Calculated properties

intermetallic CaAg₂In (space group P6₃/mmc) / r2SCAN / shear modulus μ 26.2 GPa / elastic modulus 68.6 GPa / negative ratio of transverse to axial strain 0.31 / density 6.78 g cm⁻³ / bulk modulus under hydrostatic loading 59.1 GPa / elastic anisotropy index Aᵁ 0.12
La₆ScGe₂S₁₄ (space group P3) / r2SCAN / shear modulus μ 30.3 GPa / elastic modulus 78.3 GPa / negative ratio of transverse to axial strain 0.29 / density 4.43 g cm⁻³ / bulk modulus under hydrostatic loading 62.4 GPa / elastic anisotropy index Aᵁ 0.50
intermetallic ScFe₃ (space group R3̄m) / r2SCAN / shear modulus μ 64.8 GPa / elastic modulus 165 GPa / negative ratio of transverse to axial strain 0.27 / density 6.19 g cm⁻³ / bulk modulus under hydrostatic loading 121 GPa / elastic anisotropy index Aᵁ 0.11
intermetallic RuIr₃Ga₄ (space group Pmmm) / r2SCAN / shear modulus μ 98.9 GPa / elastic modulus 261 GPa / negative ratio of transverse to axial strain 0.32 / density 14.5 g cm⁻³ / bulk modulus under hydrostatic loading 243 GPa / elastic anisotropy index Aᵁ 0.06
RuIrPd (space group P3m1) / r2SCAN / shear modulus μ 128 GPa / elastic modulus 333 GPa / negative ratio of transverse to axial strain 0.30 / density 15.6 g cm⁻³ / bulk modulus under hydrostatic loading 283 GPa / elastic anisotropy index Aᵁ 0.66
C14 ScFe2 (space group P63/mmc) / r2SCAN / shear modulus μ 54.4 GPa / elastic modulus 141 GPa / negative ratio of transverse to axial strain 0.29 / density 5.93 g cm⁻³ / bulk modulus under hydrostatic loading 112 GPa / elastic anisotropy index Aᵁ 0.20
Zr₂Cu₂Si₃ (zirconium copper silicide) (space group Cmcm) / r2SCAN / shear modulus μ 76.8 GPa / elastic modulus 197 GPa / negative ratio of transverse to axial strain 0.29 / density 6.14 g cm⁻³ / bulk modulus under hydrostatic loading 153 GPa / elastic anisotropy index Aᵁ 0.58
C₂₈H₂₈CdCl₂N₈ (space group P1̄) / r2SCAN+rVV10 / shear modulus μ 4.4 GPa / elastic modulus 12.1 GPa / negative ratio of transverse to axial strain 0.37 / density 1.64 g cm⁻³ / bulk modulus under hydrostatic loading 13.9 GPa / elastic anisotropy index Aᵁ 7.4
MgRh2Se4 (space group Fd-3m) / r2SCAN / shear modulus μ 31.5 GPa / elastic modulus 84.5 GPa / negative ratio of transverse to axial strain 0.34 / density 6.06 g cm⁻³ / bulk modulus under hydrostatic loading 88.4 GPa / elastic anisotropy index Aᵁ 0.43
C₈H₇BaNO₅ (space group P1̄) / r2SCAN+rVV10 / shear modulus μ 11.6 GPa / elastic modulus 30.9 GPa / negative ratio of transverse to axial strain 0.33 / density 2.52 g cm⁻³ / bulk modulus under hydrostatic loading 24.4 GPa / elastic anisotropy index Aᵁ 7.8
C₆H₂N₆O₂ (space group P2₁/c) / r2SCAN+rVV10 / shear modulus μ 10.7 GPa / elastic modulus 28.2 GPa / negative ratio of transverse to axial strain 0.32 / density 1.95 g cm⁻³ / bulk modulus under hydrostatic loading 22.1 GPa / elastic anisotropy index Aᵁ 9.4
Cs₂LiMnO₄ (cesium lithium manganese oxide) (space group Cmc2₁) / r2SCAN+U / shear modulus μ 12.6 GPa / elastic modulus 33.6 GPa / negative ratio of transverse to axial strain 0.33 / density 4.39 g cm⁻³ / bulk modulus under hydrostatic loading 32.5 GPa / elastic anisotropy index Aᵁ 1.7
Y₈PtSb₃Te₄ (space group R3̄m) / r2SCAN+rVV10 / shear modulus μ 37.3 GPa / elastic modulus 93.4 GPa / negative ratio of transverse to axial strain 0.25 / density 6.38 g cm⁻³ / bulk modulus under hydrostatic loading 63.1 GPa / elastic anisotropy index Aᵁ 1.0
MoCr₂Ge (molybdenum chromium germanide) (space group Ama2) / r2SCAN / shear modulus μ 110 GPa / elastic modulus 262 GPa / negative ratio of transverse to axial strain 0.19 / density 8.35 g cm⁻³ / bulk modulus under hydrostatic loading 141 GPa / elastic anisotropy index Aᵁ 0.08
Cs2NaCrCl6 (space group Fm-3m) / r2SCAN+U+rVV10 / shear modulus μ 16.7 GPa / elastic modulus 41.7 GPa / negative ratio of transverse to axial strain 0.25 / density 3.45 g cm⁻³ / bulk modulus under hydrostatic loading 27.4 GPa / elastic anisotropy index Aᵁ 0.06
Mg₂SnVO₆ (magnesium tin vanadium oxide) (space group P1) / r2SCAN+U / shear modulus μ 96.6 GPa / elastic modulus 246 GPa / negative ratio of transverse to axial strain 0.27 / density 4.97 g cm⁻³ / bulk modulus under hydrostatic loading 180 GPa / elastic anisotropy index Aᵁ 0.06
intermetallic BaMg₁₂ (space group I4/mmm) / r2SCAN / shear modulus μ 25.1 GPa / elastic modulus 60.5 GPa / negative ratio of transverse to axial strain 0.20 / density 2.15 g cm⁻³ / bulk modulus under hydrostatic loading 34.2 GPa / elastic anisotropy index Aᵁ 0.26
CaPd2As2 (space group I4/mmm) / r2SCAN / shear modulus μ 30.3 GPa / elastic modulus 82.5 GPa / negative ratio of transverse to axial strain 0.36 / density 7.07 g cm⁻³ / bulk modulus under hydrostatic loading 96.9 GPa / elastic anisotropy index Aᵁ 0.49
GeNb₃O₆ (space group P6₃/mcm) / r2SCAN / shear modulus μ 58.1 GPa / elastic modulus 151 GPa / negative ratio of transverse to axial strain 0.30 / density 5.60 g cm⁻³ / bulk modulus under hydrostatic loading 116 GPa / elastic anisotropy index Aᵁ 6.6
intermetallic Y₃PtCu₃ (space group Imm2) / r2SCAN / shear modulus μ 18.9 GPa / elastic modulus 52.5 GPa / negative ratio of transverse to axial strain 0.39 / density 7.45 g cm⁻³ / bulk modulus under hydrostatic loading 80.9 GPa / elastic anisotropy index Aᵁ 0.31
Zr₄AlGeC₂ (space group P6̄m2) / r2SCAN / shear modulus μ 96.8 GPa / elastic modulus 236 GPa / negative ratio of transverse to axial strain 0.22 / density 5.98 g cm⁻³ / bulk modulus under hydrostatic loading 141 GPa / elastic anisotropy index Aᵁ 0.01
C7H5MgNO5 (space group P21/c) / r2SCAN+rVV10 / shear modulus μ 15.3 GPa / elastic modulus 40.0 GPa / negative ratio of transverse to axial strain 0.30 / density 1.89 g cm⁻³ / bulk modulus under hydrostatic loading 26.7 GPa / elastic anisotropy index Aᵁ 3.0
HfZr₂Ni₃PdAs₄ (space group Pm) / r2SCAN / shear modulus μ 66.3 GPa / elastic modulus 172 GPa / negative ratio of transverse to axial strain 0.30 / density 8.64 g cm⁻³ / bulk modulus under hydrostatic loading 142 GPa / elastic anisotropy index Aᵁ 0.14
CH5B9Br5Cs (space group P4/nmm) / r2SCAN+rVV10 / shear modulus μ 5.8 GPa / elastic modulus 15.0 GPa / negative ratio of transverse to axial strain 0.30 / density 2.95 g cm⁻³ / bulk modulus under hydrostatic loading 12.2 GPa / elastic anisotropy index Aᵁ 1.2